According to SevenNet-l3i5+D3(BJ) (machine-learned potential), Te2O2SeS (Pm) (remark: doubtful: it relaxed to a cell whose proportions differ from the given one's by over 8%) has a lowest zone-center optical phonon frequency (negative if imaginary) of 27.18 cm-1. At the HSE06 level, hexagonal LaCuGe (P-6m2) (-0.75% isotropic strain within the (0001) plane) shows a lowest zone-center optical phonon frequency (negative if imaginary) of 104.6 cm-1. According to MACE-MPA-0 (machine-learned potential), orthorhombic BaLaNSe (Pca21) has a lowest zone-center optical phonon frequency (negative if imaginary) of 44.26 cm-1. At the PBEsol level, tetragonal BaSrLi2S2F2 (P4mm) shows a lowest zone-center optical phonon frequency (negative if imaginary) of 90.41 cm-1. At the PET-OMat-S (machine-learned potential) level, trigonal TaAlSi (P3112) shows a lowest zone-center optical phonon frequency (negative if imaginary) of 83.55 cm-1. At the MACE-MPA-0 (machine-learned potential) level, rhombohedral B7NP6 (R3m) shows a lowest zone-center optical phonon frequency (negative if imaginary) of 91.30 cm-1. According to MACE-MPA-0 (machine-learned potential), monoclinic Ti2Nb4Ni9 (C2/m) has a lowest zone-center optical phonon frequency (negative if imaginary) of 82.16 cm-1. According to PBEsol, trigonal Zn3Hg5Se4Te4 (P3m1) (Cm configuration, 50% heteroatomic pairs) has a lowest zone-center optical phonon frequency (negative if imaginary) of 20.26 cm-1. According to MACE-MPA-0 (machine-learned potential), hexagonal SrTaB4 (P6/mmm) has a lowest zone-center optical phonon frequency (negative if imaginary) of 114.1 cm-1. According to MEAM (force field), tetragonal Fe6CoNi3 (P4mm) has a lowest zone-center optical phonon frequency (negative if imaginary) of 55.19 cm-1. At the PET-OMat-S (machine-learned potential) level, B3AlAs4 (Amm2) shows a lowest zone-center optical phonon frequency (negative if imaginary) of 87.00 cm-1. At the MACE-MPA-0 (machine-learned potential) level, orthorhombic PtSiCSn (Pmm2) shows a lowest zone-center optical phonon frequency (negative if imaginary) of 29.49 cm-1.